transition-state theory on optB88-vdW//r2SCAN+rVV10 (no better than guessing on published processes) gives the initial uptake of Mo(C6H6)2 after the inhibitor acetylacetone (enol) (100 Pa; a full layer wherever it stays) on bare W(110) versus amorphous Si$_3$N$_4$ with 4.3 NH$_2$ and 4.3 NH per nm² (partial pressure of the precursor: 10 Pa) (remark: r2SCAN+rVV10 missed its lab check on sticking probabilities; first steps on ideal surfaces, not a film's selectivity; one patch of a glass that a learned potential made; the slab has a lower form; this approach missed its lab check on selectivity; uptake on Si3N4 may be too low; uptake on W(110) is rough) a log10 of the ratio of the uptake rate on W(110) to that on Si$_3$N$_4$ at 150 °C of -5.4, a log10 of the ratio of the uptake rate on W(110) to that on Si$_3$N$_4$ at 250 °C of -4.6 and a log10 of the ratio of the uptake rate on W(110) to that on Si$_3$N$_4$ at 350 °C of -4.0.